DFT results

With r2SCAN+U, we obtain for Sr₂VO₄ (I4/mmm) a formation energy of -3.0 eV per atom.